First-principles data

Within optB88-vdW//r2SCAN+rVV10, the reaction HfCp(OMe)3 → Hf(C5H5)(OMe)2* + OMe* (opening one of the surface's Si-Si bonds; HfCp(OMe)3 = (cyclopentadienyl)trimethoxohafnium) on Si(100)-(2×1), with one H on each dimer atom (1.18 nm² cell) (remark: r2SCAN+rVV10 missed its lab check on barriers; a lower path may exist) is found to have an ETS − EIS, with the adsorbed state as initial state (IS) of 2.09 eV and a transition-state energy relative to the separated reactants of 1.38 eV.

The reaction O-H* + Hf(NEtMe)4 → O-Hf(NEtMe)3* + HNEtMe (Hf(NEtMe)4 = tetrakis(ethylmethylamido)hafnium) at a full inhibitor layer of trimethoxy(propyl)silane (bound by Si(nPr)(OMe)3 + H* → SiC5H13O2* + CH4O; 2.5 per nm²), less one molecule per cell, on amorphous HfO2 with 6.7 OH per nm² (1.19 nm² cell) was studied in rev-vdW-DF2//r2SCAN+rVV10 (remark: not checked against measurements; crowded by its periodic images; one patch of a glass that a learned potential made), where its ETS − EIS, with the adsorbed state as initial state (IS) equals 1.47 eV.

The reaction O-H* + Si(NCO)4 → O-Si(NCO)3* + HNCO on a-SiO2 slab with 4.1 surface OH per nm² (1.45 nm² cell) was studied in ωB97M-V//r2SCAN+rVV10 (remark: r2SCAN+rVV10 missed its lab check on barriers; one patch of a glass that a learned potential made; the adsorbed and transition states count from slightly different forms of the surface; the slab has a lower form), where its ETS − EIS, with the adsorbed state as initial state (IS) equals 1.57 eV.

Within HSE06-D3(BJ)//r2SCAN+rVV10, the reaction N-SiH(NMe2)2* + N2H4 → N-SiH(NMe2)(NHNH2)* + HNMe2 (co-reactant's ligand exchange; following N-H* + SiH(NMe2)3 → N-SiH(NMe2)2* + HNMe2; the grafted Si is bonded to one NH of the surface) on β-Si3N4(0001) bearing 6.0 NH2 groups and 6.0 NH groups per nm² (1.50 nm² cell) (remark: r2SCAN+rVV10 missed its lab check on barriers; a higher saddle may lie on the way) is found to have a surface reaction barrier from the adsorbed reactant, E_act of 1.63 eV, a transition-state energy relative to the separated reactants of 1.14 eV, an Eb,rev referenced to the adsorbed products of 1.35 eV and an overall barrier height, largest energy difference between any state and a later, higher one, counting desorption of 1.63 eV.

The reaction O-H* + O-Hf(NEtMe)3* → (O)2Hf(NEtMe)2* + HNEtMe (later ligand exchange; following O-H* + Hf(NEtMe)4 → O-Hf(NEtMe)3* + HNEtMe; the grafted Hf is bonded to one O and two OH of the surface) on hydroxylated α-Al2O3(0001) surface (15.3 bridging OH nm⁻²) (1.37 nm² cell) was studied in RPBE//r2SCAN+rVV10 (remark: r2SCAN+rVV10 missed its lab check on barriers), where its activation energy barrier (Ea) equals 0.12 eV, its Eb,rev referenced to the adsorbed products equals 0.34 eV and its overall barrier height, largest energy difference between any state and a later, higher one, counting desorption equals 0.12 eV.

Within HSE06-D3(BJ)//r2SCAN+rVV10 with a ωB97M-V cluster correction, the etch step (*Ge)(*Si)Si(OH)2 + H2O(g) → (*Ge)Si(OH)3 + *SiH (H2O breaking the Si-Si back bond; once the site has reacted with 1 H2O) on Si0.5Ge0.5(100)-(2×1), with one H on each dimer atom (at the Si that starts bonded to O at 1.64, O at 1.65, Si at 2.36 and Ge at 2.41 Å, whose 2.36 Å bond breaks, 1.22 nm² cell) (remark: r2SCAN+rVV10 missed its lab check on barriers; one random arrangement of the alloy) is found to have an E(TS) − E(adsorbed reactants) of 1.31 eV, a transition-state energy relative to the separated reactants of 0.86 eV and an Ea (reverse) of 1.88 eV.

The reaction BuSH → SBu* + H* (by S-H scission; BuSH = butanethiol) on disordered RuO2 layer on Ru(0001), with 3.8 OH per nm² (a model of ruthenium's native oxide) (1.57 nm² cell) was studied in optB88-vdW//r2SCAN+rVV10 (remark: r2SCAN+rVV10 missed its lab check on barriers; its electronic state is in doubt; one patch of a glass that a learned potential made), where its ETS − EIS, with the adsorbed state as initial state (IS) equals 0.36 eV and its transition-state energy relative to the separated reactants equals -1.30 eV.

The reaction SiH3* → SiH2* + H* (decomposition of an adsorbed fragment; the group's H moves to a surface Si atom that is three or more bonds from its site, and its Si atom bonds to a surface Si atom that is bonded to its site) at the two atoms of one dimer (Si-SiH3 and Si-H) on otherwise clean Si(001)-2×1 with one C atom replacing the atom at the nearest equivalent top site not bonded to the site (2.36 nm² cell) was studied in rev-vdW-DF2//r2SCAN+rVV10 (remark: r2SCAN+rVV10 missed its lab check on barriers; a bare dimer is flat rather than buckled in some state; a lower path may exist; a spin crossing wasn't calculated; a structure isn't fully relaxed; its electronic state is in doubt), where its activation energy barrier (Ea) equals 1.08 eV.

The etch step (*Ge)2GeCl2 + HCl(g) → (*Ge)GeCl3 + *GeH (HCl breaking the Ge-Ge back bond; once the site has reacted with 1 Cl2) on Ge(100)-(2×1) surface with every surface dimer terminated by one Cl per atom (1.28 nm² cell) was studied in RPBE//r2SCAN+rVV10 (remark: r2SCAN+rVV10 missed its lab check on barriers; a lower path may exist; includes the strain of a crowded layer), where its forward activation barrier starting from the adsorbed reactant equals 1.11 eV, its transition-state energy relative to the separated reactants equals 1.18 eV, its Eb,rev equals 1.04 eV and its overall barrier (largest rise from any state to a later one) equals 1.18 eV.

Within RPBE//r2SCAN+rVV10, the reaction Cl* + H* → HCl(g) (recombinative desorption) at the two atoms of one dimer (Ge-Cl and Ge-H) on otherwise H-terminated Ge0.875Sn0.125(001)-(2×1), coherently strained to Ge (−1.9% strain) (2.56 nm² cell) (remark: r2SCAN+rVV10 missed its lab check on barriers; one random arrangement of the alloy) is found to have an activation energy barrier (Ea) of 1.49 eV, an Eb,rev referenced to the adsorbed products of 0.09 eV and an overall barrier height, largest energy difference between any state and a later, higher one, counting desorption of 1.49 eV.

The reaction O-H* + Ru(acac)2(CO)2 → O-Ru(acac)(CO)2* + Hacac (Ru(acac)2(CO)2 = bis(acetylacetonato)dicarbonylruthenium) on amorphous MoO3 surface bearing 4.1 OH groups per square nanometer, a model of the native oxide on Mo metal (1.46 nm² cell) was studied in r2SCAN+rVV10 (remark: this method missed its lab check on barriers; from a constrained structure, not a true saddle; one patch of a glass that a learned potential made), where its ETS − EIS, with the adsorbed state as initial state (IS) equals 0.79 eV and its transition-state energy relative to the separated reactants equals -0.46 eV.

The reaction H* + H* → H2(g) (recombinative desorption) at neighbouring atoms of two dimers in one row (Si-H and Si-H) on H-terminated Si(001)-(2×1) with a single As atom as the dimer partner of the first atom (no H on As, 2.36 nm² cell) was studied in RPBE//r2SCAN+rVV10 (remark: r2SCAN+rVV10 missed its lab check on barriers), where its activation energy barrier (Ea) equals 2.14 eV, its Eb,rev referenced to the adsorbed products equals 0.01 eV and its overall barrier height, largest energy difference between any state and a later, higher one, counting desorption equals 2.14 eV.